| Formula | Space group | System | Theory | Remark | Result |
|---|---|---|---|---|---|
| Cu2MgSiSe2S2 | Fmm2 | (112) surface, ending in MgSiSeS over Cu2SeS, from the bulk band edges | r²SCAN | - | electron affinity 3.67 eV |
| BaPd(SO4)2 | #12 | V_O defect, Wyckoff position 8j (0.0, 0.26, 0.31) | r2SCAN with HSE06 band edges | further charges may be stable | transition level above valence band (0/-1) 2.89 eV; transition level below conduction band (0/-1) 0.44 eV |
| spinel magnesium thioindate | - | F_S defect | HSE | further charges may be stable | transition level above valence band (+1/0) 2.70 eV; transition level below conduction band (+1/0) 0.05 eV |
| Ba3Bi2(PO4)4 | C2/c | (20-1) surface, ending in BiO over 3 O, from the bulk band edges | HSE | - | ionization potential 7.55 eV |
| NaBa4Sb3O12 (310) surface | #229 | outermost layer 2 O (out of 3 O), subsurface Ba2Sb2O2, from the bulk band edges | HSE | - | electron affinity 2.43 eV |
| MnPdTe2 | #160 | - | r2SCAN+rVV10 | - | volume 25.6 Å³/atom |
| K3Ag2F7 (010) surface | #68 | outermost layer F, subsurface K | r²SCAN | - | surface energy 0.26 J/m2 |
| Li2ZnSiO4 | P21/c | (010) surface, ending in LiZnO2 over SiO | r²SCAN | - | outer atoms move out from slab middle (O) -0.13 Å; outer atoms move out from slab middle (Li) -0.23 Å; outer atoms move out from slab middle (Zn) -0.47 Å |
| orthorhombic zirconium tungstate phosphate (100) surface | - | outermost layer O, subsurface O, O and P, from the bulk band edges | HSE | - | ionization potential 9.32 eV |
| beta-wolfram | - | single tin impurity atom | r²SCAN | it replaces W | heat of solution from its element 1.68 eV; change of volume 2.6 Å³ per solute atom; strongest binding with a neighbouring vacancy 0.75 eV |
| Ca2CuGe2 (001) surface | #12 | outermost layer Ca, subsurface Cu | r²SCAN | - | work function 2.56 eV |
| Ca2Zn3Ga (20-1) surface | #8 | outermost layer CaGa, subsurface Zn | r²SCAN | - | work function 2.94 eV |
| Y4Zr3O12 | #2 | vacancy-mediated Y self-diffusion, ion charge: 3, path: the easiest | r2SCAN on a learned potential's paths | - | migration barrier 2.80 eV |
| Ca2NiN2 | I4/mmm | (110) surface, ending in Ca2NiN2 over Ca2NiN2, from the bulk band edges | r²SCAN | - | electron affinity 2.93 eV |
| Ba3SrNb2O9 | P-3m1 | - | r²SCAN | - | formation energy -3.18 eV/atom |
| barite (barium sulphate) | - | F_O defect, 4c site (0.19, 0.25, 0.55) | HSE | - | transition level above valence band (+1/-1) 3.50 eV; transition level below conduction band (+1/-1) 4.62 eV |
| beta-gallia | - | V_Ga-Be_Ga pair | HSE | Be_Ga–v_Ga can rearrange into a lower defect; v_Ga can rearrange into a lower defect | binding energy (positive if they attract) (Be_Ga(-1) + v_Ga(-1) → Be_Ga–v_Ga(-2)) -0.09 eV |
| BeZnSn2As4 | I-4 | Al on Be's site | HSE | - | transition level above valence band (+1/0) 1.15 eV; transition level below conduction band (+1/0) 0.00 eV |
| CsCl-type IrAl | - | paired Al-on-Ir and Ir-on-Al antisites, charge: 0 | r²SCAN | - | energy to exchange two nearby atoms 4.10 eV |
| Ni0.492Rh0.508 | Fm-3m | random alloy | r²SCAN | - | mean nearest neighbour distances (Ni–Ni) 2.57 Å; mean nearest neighbour distances (Ni–Rh) 2.60 Å; mean nearest neighbour distances (Rh–Rh) 2.63 Å |
| CoC4N2H4Cl2 (021) surface | #65 | outermost layer 0.5 Cl (out of C2Cl), subsurface 2 H, C2Cl0.5 (out of C2Cl) and CoN2 | r2SCAN+rVV10 | - | outer atoms move out from slab middle (Cl) -1.58 Å |
| Hf0.75Sn0.25O2 | #14 | disordered solid solution | HSE | - | theoretical band gap with spin-orbit coupling 5.01 eV |
| m-zirconium oxide | - | V_O-Sc_Zr pair | HSE | - | transition level above valence band (+2/+1) 0.34 eV; transition level below conduction band (+2/+1) 4.86 eV; transition level above valence band (+1/0) 4.01 eV; transition level below conduction band (+1/0) 1.20 eV; transition level above valence band (0/-1) 4.46 eV; transition level below conduction band (0/-1) 0.75 eV |
| Ba3Co(CN)3 | P63/m | (0001) surface, ending in Ba3Co(CN)3 over Ba3Co(CN)3 | r²SCAN | - | surface energy 0.60 J/m2 |